Calculated properties

| Compound | Space group | System | Theory | Remark | Isotropic ²⁷Al hyperfine coupling a [MHz] | Axial ²⁷Al hyperfine coupling b (A∥ = a + 2b) [MHz] |
|---|---|---|---|---|---|---|
| wurtzite AlN | P63mc | H–Mg defect pair (H_{i}–Mg_{Al}), charge -1, spin 1/2, about Cs symmetry, nucleus: Al with 4 N at 1.84 to 1.91 Å, 3.9 Å from the atom with the most spin, mean of 2 alike | PBEsol on HSE06 geometries | this charge is never the stable one; the isotropic part lacks core polarization | 46.3 | 3.92 |
| θ-Al2O3 | - | F–F defect pair (F_{O}–F_{O}), charge -1, spin 1/2, on the O site with 3 Al at a mean 1.83 Å and the O site with 3 Al at a mean 1.79 Å, about C1 symmetry, nucleus: Al with 2 O at 1.83 to 1.87 Å, 1 F at 1.98 Å and 1 Al at 2.46 Å, with the most spin | PBEsol on HSE06 geometries | the isotropic part lacks core polarization | 43.7 | 30.9 |